First-principles data

## tetragonal CH4N2Se (space group P4/nmm, tetragonal)
DFT (LDA) results
remark: doubtful: it relaxed to a cell whose proportions differ from the given one's by over 8%
C33: 58.79 GPa
C44: 11.11 GPa
Hill-averaged Poisson ratio: 0.323

## tetragonal Pt5PbGe (space group P4/mmm, tetragonal)
HISS results
C33: 294.5 GPa
C44: 70.69 GPa
Hill-averaged Poisson ratio: 0.343
polycrystalline P-wave velocity: 4.124 km/s
S-wave velocity of the polycrystalline material: 2.014 km/s
Debye temperature from elastic constants: 264.4 K

## tetragonal SnGeO4 (space group I-4m2, tetragonal)
DFT-PBEsol results
C33: 229.3 GPa
C44: 56.55 GPa
Hill-averaged Poisson ratio: 0.330
polycrystalline P-wave velocity: 6.526 km/s
S-wave velocity of the polycrystalline material: 3.287 km/s
Debye temperature from elastic constants: 477.3 K

## tetragonal ZrNb2N (space group P4/nmm, tetragonal)
DFT-PBEsol results
C33: 339.1 GPa
C44: 56.45 GPa
Hill-averaged Poisson ratio: 0.343
polycrystalline P-wave velocity: 6.114 km/s
S-wave velocity of the polycrystalline material: 2.993 km/s
Debye temperature from elastic constants: 405.8 K

## tetragonal CoPt5Si3 (space group I-4m2, tetragonal)
DFT-PBEsol results
C33: 388.2 GPa
C44: 63.87 GPa
Hill-averaged Poisson ratio: 0.337
polycrystalline P-wave velocity: 4.938 km/s
S-wave velocity of the polycrystalline material: 2.451 km/s
Debye temperature from elastic constants: 334.8 K

## tetragonal Mo4Ir (space group I4/m, tetragonal)
DFT-HSE06 results
C33: 409.8 GPa
C44: 114.8 GPa
Hill-averaged Poisson ratio: 0.341
polycrystalline P-wave velocity: 5.925 km/s
S-wave velocity of the polycrystalline material: 2.909 km/s
Debye temperature from elastic constants: 393.0 K

## TaAu6Sb (space group P4/mmm)
HSE12s results
C33: 131.5 GPa
C44: 11.42 GPa
Hill-averaged Poisson ratio: 0.481
polycrystalline P-wave velocity: 2.873 km/s
S-wave velocity of the polycrystalline material: 0.555 km/s
Debye temperature from elastic constants: 71.27 K

## hexagonal KLuTe2 (space group P63/mmc, hexagonal)
DFT-HSE06 results
C33: 51.92 GPa
C44: 16.57 GPa
Hill-averaged Poisson ratio: 0.246
polycrystalline P-wave velocity: 3.118 km/s
S-wave velocity of the polycrystalline material: 1.809 km/s
Debye temperature from elastic constants: 183.1 K

## tetragonal Tl2NiCl5 (space group I4mm, tetragonal)
DFT-r2SCAN results
C33: 22.73 GPa
C44: 0.97 GPa
maximum local spin moment: 0.852 μB

## Rh3Mg2In (space group P4/mmm), on the lattice of Rh3Zn2In
DFT-PBEsol results
C33: 289.8 GPa
C44: 110.0 GPa
Hill-averaged Poisson ratio: 0.298
polycrystalline P-wave velocity: 5.855 km/s
S-wave velocity of the polycrystalline material: 3.140 km/s
Debye temperature from elastic constants: 431.7 K

## tetragonal Rb2CdPbTe4 (space group I-42m, tetragonal), constrained to the Rb2CdGeTe4 lattice
DFT-r2SCAN results
C33: 47.33 GPa
C44: 9.18 GPa
Hill-averaged Poisson ratio: 0.276
polycrystalline P-wave velocity: 2.484 km/s
S-wave velocity of the polycrystalline material: 1.382 km/s
Debye temperature from elastic constants: 138.4 K

## tetragonal Nb4Ru2NiAl9 (space group P4mm, tetragonal)
DFT-PBEsol results
C33: 199.9 GPa
C44: 92.24 GPa
Hill-averaged Poisson ratio: 0.317
polycrystalline P-wave velocity: 6.335 km/s
S-wave velocity of the polycrystalline material: 3.276 km/s
Debye temperature from elastic constants: 442.4 K